{"formula": "freestanding (111)-oriented monoclinic HfO2 (P21/c) thin film with a thickness of 5 cation layers", "case": "with 1 H2O taken up on each face per 49 Å² cell", "xc": "LDA on r2SCAN+rVV10 geometries", "remark": "not checked against measurements; sensitive to the arrangement of H", "magnitude of the difference between its faces' vacuum levels [eV]": 0.00}
{"formula": "slab model of the tetragonal ZrO2 (100) surface (P42/nmc, free-standing, 8 cation layers)", "case": "indexed on a 3.6 × 3.6 × 5.2 Å cell, with 1 NH3 taken up on each face per 37 Å² cell", "xc": "LDA on r2SCAN+rVV10 geometries", "remark": "not checked against measurements; it may have no barrier to the lower form; sensitive to the arrangement of H; only metastable", "magnitude of the difference between its faces' vacuum levels [eV]": 0.88}
{"formula": "isolated slab with 6 metal-atom layers built from bulk non-polar Pbcn Hf0.5Zr0.5O2 in the (100) orientation", "case": "indexed on a 4.9 × 5.7 × 5.2 Å cell, Hf and Zr in alternate planes, with 2 H2O taken up on each face per 30 Å² cell", "xc": "r2SCAN+rVV10", "remark": "not checked against measurements; sensitive to the arrangement of H", "magnitude of the difference between its faces' vacuum levels [eV]": 0.00, "change in ionisation energy from the bare film (from the bulk band edge, mean of both faces) [eV]": -0.43}